rev-vdW-DF2 run on (101) surface of α-cristobalite SiO₂ with 4.9 Q³ silanols/nm², band of the umbrella of CH3 bonded to Si (3 modes per cell) at the reacting site before the step O-SiMe3* + SiCl4 → O-SiCl3* + SiMe3Cl (earlier: SiMe3(NMe2) binds at O-H and loses NMe2 as HNMe2), 1.6 nm² cell (remark: such values missed their lab check in r2SCAN+rVV10) finished: intensity-weighted average harmonic wavenumber = 1243 1/cm